Calculated properties

Compound	Symmetry	Method	Result
Zr5BiP2	I4/mcm	r²SCAN	n(P 3p) per atom summed over filled states 3.6; centroid of the occupied P 3p PDOS (EF = 0) -4.12 eV
monoclinic AgGe₂AsSe₆	C2/c, monoclinic	r2SCAN+rVV10	n(Ag 4d) per atom summed over filled states 9.8; VBM-referenced center of mass of the occupied Ag 4d partial DOS -3.59 eV; n(Ge 4s) per atom summed over filled states 1.3; VBM-referenced center of mass of the occupied Ge 4s partial DOS -9.73 eV; n(Ge 4p) per atom summed over filled states 2.2; n(As 4s) per atom summed over filled states 1.9
rhombohedral BaRhZn₂	R-3m, rhombohedral	r²SCAN	n(Ba 5p) per atom summed over filled states 6.0; centroid of the occupied Ba 5p PDOS (EF = 0) -14.08 eV; n(Rh 4d) per atom summed over filled states 8.9; centroid of the occupied Rh 4d PDOS (EF = 0) -1.88 eV; n(Zn 3d) per atom summed over filled states 10; centroid of the occupied Zn 3d PDOS (EF = 0) -7.27 eV
tetragonal CdMnGa₄S₈	P-4, tetragonal	r²SCAN	n(Ga 4p) per atom summed over filled states 1.7; n(S 3p) per atom summed over filled states 4.7; VBM-referenced center of mass of the occupied S 3p partial DOS -2.36 eV
monoclinic NiMnTe₂	P2₁/c, monoclinic	r2SCAN+rVV10	n(Te 5p) per atom summed over filled states 4.4; centroid of the occupied Te 5p PDOS (EF = 0) -3.41 eV
triclinic TaSe₂Br₂	P-1, triclinic	r2SCAN+rVV10	n(Ta 5d) per atom summed over filled states 3.8; n(Se 4p) per atom summed over filled states 4.1; VBM-referenced center of mass of the occupied Se 4p partial DOS -3.86 eV; n(Br 4p) per atom summed over filled states 5.3; VBM-referenced center of mass of the occupied Br 4p partial DOS -3.43 eV
monoclinic BiGa₂AlSe₆	C2/c, monoclinic	r2SCAN+rVV10	n(Al 3p) per atom summed over filled states 1.7; n(Se 4p) per atom summed over filled states 4.5; VBM-referenced center of mass of the occupied Se 4p partial DOS -2.17 eV
hexagonal Hf₂TaAlB₈	P6/mmm, hexagonal	r²SCAN	n(Hf 5d) per atom summed over filled states 3.0; centroid of the occupied Hf 5d PDOS (EF = 0) -4.41 eV; n(Ta 5d) per atom summed over filled states 3.9; centroid of the occupied Ta 5d PDOS (EF = 0) -5.07 eV; n(Al 3p) per atom summed over filled states 1.4; centroid of the occupied Al 3p PDOS (EF = 0) -8.43 eV
tetragonal BaCuSnP	P4/nmm, tetragonal	r2SCAN+rVV10	n(Ba 5p) per atom summed over filled states 6.0; centroid of the occupied Ba 5p PDOS (EF = 0) -13.51 eV; n(Cu 3d) per atom summed over filled states 9.7; centroid of the occupied Cu 3d PDOS (EF = 0) -3.17 eV; n(Sn 5s) per atom summed over filled states 1.5; centroid of the occupied Sn 5s PDOS (EF = 0) -7.02 eV
Fr2Se2	Immm	r2SCAN+rVV10	n(Se 4p) per atom summed over filled states 4.8; VBM-referenced center of mass of the occupied Se 4p partial DOS -1.85 eV
monoclinic SnGeSe₂	P2₁/m, monoclinic	r2SCAN+rVV10	n(Sn 5s) per atom summed over filled states 1.8; VBM-referenced center of mass of the occupied Sn 5s partial DOS -5.98 eV; n(Sn 5p) per atom summed over filled states 1.9; n(Ge 4s) per atom summed over filled states 1.8; VBM-referenced center of mass of the occupied Ge 4s partial DOS -7.00 eV; n(Ge 4p) per atom summed over filled states 2.0
triclinic NiV₃S₆	P-1, triclinic	r²SCAN	n(Ni 3d) per atom summed over filled states 8.5; centroid of the occupied Ni 3d PDOS (EF = 0) -2.66 eV; n(V 3d) per atom summed over filled states 3.7; centroid of the occupied V 3d PDOS (EF = 0) -2.54 eV; n(S 3p) per atom summed over filled states 4.6; centroid of the occupied S 3p PDOS (EF = 0) -3.76 eV